[r2SCAN+rVV10] pyrite-type rhodium ditelluride(201): work function = 4.79 eV
[r2SCAN] PdCdAs (F-43m), (100) surface: work function = 4.46 eV
[r2SCAN] rock-salt HfC (Fm-3m), (100) surface: work function = 4.16 eV [lab value: work function 3.26 eV (single crystal, (100) face, emitter tip, from Fowler-Nordheim slope and energy distribution, field emission)]
[LDA] AcSn3(221) (Pm-3m): work function = 3.70 eV